First-principles data

Q: What does r2SCAN give for Al2B3P5 [R3m]?
A: The energy of formation is -0.3 eV per atom.

Task: estimate the r2SCAN result for orthorhombic Ni2GeSi [Pmn2_1] (remark: doubtful: it includes the strain energy of another functional's geometry).
Answer: energy of formation -0.4 eV per atom

Task: estimate the PBEsol result for tetragonal TaLaO4 [P-4m2].
Answer: energy of formation -3.0 eV per atom

Task: estimate the LAK result for ScAuGe [P63mc] (remark: doubtful: it includes the strain energy of another functional's geometry).
Answer: energy of formation -0.7 eV per atom

Q: What does PBE+U give for GdIr4Ge2 [P42/mnm]?
A: The energy of formation is -0.5 eV per atom.

Q: What does PBE give for FePt2Ni [P4/mmm]?
A: The energy of formation is -0.2 eV per atom.

Task: estimate the SevenNet-l3i5 (machine-learned potential) result for monoclinic Ti3SrBa2O9 [Cm].
Answer: energy of formation -3.1 eV per atom

Task: estimate the PBEsol result for monoclinic GaIn7As6Sb2 [Pm].
Answer: energy of formation -0.2 eV per atom